Computed values

Task: estimate the HSE result for interstitial Rh in 4H-SiC (P63mc) (4H polytype, charge +2, spin 1/2, about Cs symmetry, nucleus: Rh with 6 C at 2.16 to 2.32 Å and 5 Si at 2.16 to 2.63 Å, part of the defect and with the most spin) (remark: transition-metal guests' couplings missed their lab check; the orbital term is left out, and may be large).
Answer: rhodium-103 principal hyperfine constant smallest in magnitude 3.70 MHz, intermediate-magnitude principal value of the ¹⁰³Rh hyperfine tensor 59.0 MHz, rhodium-103 principal hyperfine constant largest in magnitude 59.5 MHz and core-polarisation contribution to the isotropic ¹⁰³Rh hyperfine constant 11.9 MHz